MACE-MPA-0 (machine-learned potential) run on CuAu-ordered Ga2SbAs (P-4m2) finished: mean atomic volume = 27 Å^3/atom